DFT results

Compound  Space group  Method  Remark  Hole mass (harmonic mean over directions) [m_e]
C2H2N6O4  P21/c  HSE06+D3(BJ)  doubtful  5.862